First-principles data

* TaCrAlC [P-6m2, no. 187], neutral missing Al atom (next to 6 Al and 6 Ta), supercell of 32 atoms: r2SCAN average DOS within approximately ±0.4 eV of the Fermi level 0.443 states/eV per atom, spin polarisation of the electronic states near the Fermi level 17.19 %, highest spin magnetic moment among all atomic sites 1.991 μB
* fcc Ni, Re on a lattice site, substituted fraction x = 1/27: r2SCAN average DOS within approximately ±0.4 eV of the Fermi level 1.177 states/eV per atom, spin polarisation of the electronic states near the Fermi level -61.84 %, net μ_spin per cell 16.55 μB, highest spin magnetic moment among all atomic sites 0.839 μB
* Ta₄NbWP₆ [Imm2, no. 44], neutral antisite Nb on the Ta sublattice (site 2 of 4), supercell of 36 atoms: HSE06 average DOS within approximately ±0.4 eV of the Fermi level 0.187 states/eV per atom
* Ca₂Ir₃Si [R-3m, no. 166], neutral antisite Ir on the Si sublattice, supercell of 24 atoms: r2SCAN average DOS within approximately ±0.4 eV of the Fermi level 0.596 states/eV per atom
* D024 TiPd3 [P63/mmc], Gd substituting for Ti (site 2 of 2), 1 in 12: PBEsol (remark: doubtful: the average over energy may be far from the value at the Fermi level itself, and can even change the other way) average DOS within approximately ±0.4 eV of the Fermi level 0.325 states/eV per atom
* SrRu₂Ge₂ [I4/mmm, no. 139], As substituting for Ge, substituted fraction x = 1/10: vdW-DF3-opt2 average DOS within approximately ±0.4 eV of the Fermi level 0.514 states/eV per atom
* Ti₂MoCu [Fm-3m, no. 225], neutral missing Cu atom, supercell of 32 atoms: PBEsol average DOS within approximately ±0.4 eV of the Fermi level 0.803 states/eV per atom
* SrZn [Pnma, no. 62]: r2SCAN+rVV10 average DOS within approximately ±0.4 eV of the Fermi level 0.815 states/eV per atom
* ZrTa₂Al₄ [I4/mmm, no. 139], neutral antisite Al on the Zr sublattice, supercell of 28 atoms: LDA average DOS within approximately ±0.4 eV of the Fermi level 0.459 states/eV per atom
* V6CoPd [Pm-3], neutral Pd-on-Co antisite, 32-atom cell: PBEsol average DOS within approximately ±0.4 eV of the Fermi level 1.248 states/eV per atom
* Ca₂ScPd₃As₄ [P-4m2, no. 115], neutral missing Pd atom (8-fold site), supercell of 40 atoms: r2SCAN+SOC average DOS within approximately ±0.4 eV of the Fermi level 0.385 states/eV per atom
* Hf₂PdNi₃Al₂ [P-4m2, no. 115], neutral antisite Pd on the Ni sublattice (site 1 of 3), supercell of 32 atoms: LDA average DOS within approximately ±0.4 eV of the Fermi level 0.628 states/eV per atom